{"compound": "Na4OI2", "space_group": "I4/mmm", "system": "Te substituting for I, 1 in 10", "method": "r²SCAN+D3(BJ)", "cell spin magnetic moment [Bohr magnetons]": 1, "largest local spin magnetic moment μ_spin [Bohr magnetons]": 0.255}
{"compound": "rhombohedral B2 Ge1 Mn1 O6", "space_group": "R-3", "system": "neutral O-site vacancy (V_O), 40-atom simulation cell", "method": "PBEsol+DMFT", "long-time d-shell moment in the paramagnet (maximum over sites) [Bohr magnetons]": 4.879, "max. instantaneous d moment [Bohr magnetons]": 4.891}
{"compound": "tetragonal Se1 Te2 Y3", "space_group": "I4/mmm", "method": "DFT-r2SCAN", "unit cell dimension a [Å]": 4.245, "lattice constant c [Å]": 18.42, "crystal density [g/cm³]": 6.011, "average nearest-neighbour interatomic distance [Å]": 2.880, "shortest interatomic distance d_min [Å]": 2.737}
{"compound": "trigonal Pb5 Sn1 Te6", "space_group": "P-3m1", "system": "substitutional Bi on the Pb site (Bi_Pb) (site 1 of 3), sublattice concentration 1/15", "method": "DFT-HSE06", "remark": "doubtful: it includes the strain energy of another functional's geometry", "substitution energy E_sub [eV]": 1.21}
{"compound": "TlCuS", "space_group": "P4/nmm", "method": "DFT (LDA)", "C44 [GPa]": 11.48, "Poisson's ratio (Voigt–Reuss–Hill average)": 0.362}
{"compound": "tetragonal Ir8 Ti1(1 1 0) surface", "space_group": "I4/mmm", "system": "11.5 Å thick film", "method": "DFT-PBEsol", "computed band gap [eV]": 0.00}
{"compound": "MoIr2Rh4Ga", "space_group": "P4/mmm", "method": "DFT-r2SCAN", "elastic Debye temperature θ_D [K]": 438.7}
{"compound": "monoclinic As5 Ga4 In2 P1", "space_group": "Cm", "system": "neutral As-site vacancy (V_As) (site 2 of 5), 36-atom simulation cell", "method": "M05-2X", "computed largest eigenvalue gap in the neighborhood of the Fermi level [eV]": 1.491, "computed HOMO-LUMO gap [eV]": 0.000}